We ran r2SCAN on HSE06 geometries on a defect pair of B on the Al site and interstitial N in w-aluminum nitride (charge +1, spin 1, about Cs symmetry, nucleus: N with 1 N at 1.27 Å, 1 B at 1.62 Å and 1 Al at 2.02 Å, part of the defect and with the most spin) (remark: the ground state is unsure; in a test radical the isotropic part was over 25% off the all-electron value) and found that its ¹⁴N isotropic hyperfine coupling constant is 26.6 MHz and its ¹⁴N anisotropic hyperfine constant b (A∥ = a + 2b) is 14.6 MHz. We ran DD-PBE0 on HSE06 geometries on a defect pair of S on the N site and a H interstitial in boron nitride (F-43m) (charge +1, spin 1/2, about Cs symmetry, nucleus: N with 1 H at 1.03 Å and 3 B at 1.53 to 1.54 Å, 2.37 Å from the atom with the most spin) (remark: this charge is never the stable one) and found that its ¹⁴N isotropic hyperfine coupling constant is 51.7 MHz, its ¹⁴N anisotropic hyperfine constant b (A∥ = a + 2b) is 10.8 MHz, its ¹⁴N NQCC is 0.30 MHz and its spin density integrated over the atom's Voronoi cell is 0.158 electrons.